Computed values

compound & space group & theory & result \\
\hline
Na2UO3(IO3)4 & C2 & r2SCAN & average Bader charge of Na 0.91 e; average Bader charge of U 3.05 e; average Bader charge of I 2.70 e; average Bader charge of O -1.04 e \\
NaVH$_2$P$_2$O$_8$ & #15 & r2SCAN+U & average Bader charge of Na 0.92 e; average Bader charge of V 2.06 e; average Bader charge of H 0.66 e; average Bader charge of P 3.88 e; average Bader charge of O -1.51 e \\
Y6Ir2Sn & Immm & r2SCAN & average Bader charge of Y 1.24 e; average Bader charge of Ir -2.62 e; average Bader charge of Sn -2.21 e \\
In3CrF6 & Fm-3m & r2SCAN+U & average Bader charge of In 0.95 e; average Bader charge of Cr 2.02 e; average Bader charge of F -0.81 e \\
Y2Mg & Cmcm & r2SCAN & average Bader charge of Mg -1.04 e \\
CrNiPt2 & P4/mmm & r2SCAN & average Bader charge of Cr 1.10 e; average Bader charge of Ni 0.26 e; average Bader charge of Pt -0.68 e \\
CaLaMnTiO6 & Pc & r2SCAN+U & average Bader charge of Ca 1.61 e; average Bader charge of La 2.15 e; average Bader charge of Mn 1.84 e; average Bader charge of Ti 2.35 e; average Bader charge of O -1.33 e \\
InZn$_2$Rh$_4$Zr & #123 & r2SCAN & average Bader charge of Zr 1.73 e; average Bader charge of Rh -0.77 e; average Bader charge of Zn 0.35 e; average Bader charge of In 0.68 e \\
CrH16C8O2Br2 & P-1 & r2SCAN+rVV10 & average Bader charge of Cr 1.38 e; average Bader charge of H 0.04 e; average Bader charge of C 0.21 e; average Bader charge of O -1.13 e; average Bader charge of Br -0.69 e \\
C$_{10}$H$_{12}$ClCuNO$_4$ & #2 & r2SCAN+rVV10 & average Bader charge of N -1.31 e; average Bader charge of H 0.07 e; average Bader charge of Cu 1.19 e; average Bader charge of C 0.44 e; average Bader charge of O -1.22 e; average Bader charge of Cl -0.28 e \\
HfPuK$_2$S$_4$ & #10 & r2SCAN & average Bader charge of K 0.80 e; average Bader charge of Pu 1.65 e; average Bader charge of Hf 2.15 e; average Bader charge of S -1.35 e \\
PtMgScLi & #216 & r2SCAN & average Bader charge of Li 0.82 e; average Bader charge of Sc 1.49 e; average Bader charge of Mg 1.46 e; average Bader charge of Pt -3.77 e \\